Calculated properties

crystal; system; theory; remark; potential energy (relative to the slab at rest and the projectile far away) [eV]
hydroxylated monoclinic HfO2(001), with 7.6 bridging OH per nm², after adding 7.6 HF per nm²; one impact of a neutral 25 eV Ar atom, straight down the normal, aimed 1.80 Å off the H atom sitting 0.1 Å above the top and 0.96 Å off the F atom sitting 0.9 Å below the top, slab at 0 K, at the point of strongest force on the projectile; PBEsol on r2SCAN geometries; "not checked against measurements; one trajectory, not a mean"; 8.53
clean (110)-oriented molybdenum surface; one impact of a neutral 75 eV Ar atom, normally incident on a substrate at 0 K, aimed 0.1 Å off the outermost molybdenum atom, along a line 0.10 Å from top-layer molybdenum and 1.47 Å from molybdenum 2.1 Å beneath the top, when the projectile experiences its largest force; r2SCAN+rVV10 on r2SCAN geometries; "not checked against measurements; one trajectory, not a mean"; 54.02